Simulation summary

With DFT (PBEsol), we obtain for monoclinic Fe$_3$CoPt$_2$ (space group C2/m, #12) a bulk modulus K of 218 GPa. With PET-MAD-S 1.6 (machine-learned potential), we obtain for tetragonal CdBeTiSe$_4$ (space group I$\bar{4}$, #82) a bulk modulus K of 34 GPa.